DFT results

## FeTi4S8 (space group C2/m), (42-3) surface
r²SCAN results
surface formation energy: 0.42 J m⁻²

## Cu2In2Se3S (space group C2, no. 5)
HSE results
theoretical band-gap energy: 0.88 eV
measured: CuInS0.5Se1.5 (alloy, I-42d): band gap 1.0 eV (film, spray pyrolysis)